* LiSiAsS (space group P3m1): DFT-r2SCAN ΔE$_{f}$ -0.78 eV atom⁻¹
* LaPd3H (space group Pm-3m): DFT-r2SCAN ΔE$_{f}$ -0.58 eV atom⁻¹
* LiMg2TcN4 (space group I-42m): DFT-r2SCAN ΔE$_{f}$ -0.68 eV atom⁻¹
* NbVO5 (space group P21/m): r²SCAN+rVV10 ΔE$_{f}$ -2.67 eV atom⁻¹
* LiInI$_{2}$ (space group R$\bar{3}$m): r²SCAN+rVV10 ΔE$_{f}$ -0.89 eV atom⁻¹
* ordered Rb$_{0.5}$K$_{0.5}$Sn$_{2}$ (space group Imm2): DFT-r2SCAN ΔE$_{f}$ -0.22 eV atom⁻¹
* Zr$_{2}$CCl$_{2}$ (space group P$\bar{3}$m1): r²SCAN+rVV10 ΔE$_{f}$ -1.79 eV atom⁻¹
* TiZn$_{7}$ (space group Fm$\bar{3}$m): DFT-r2SCAN ΔE$_{f}$ -0.06 eV atom⁻¹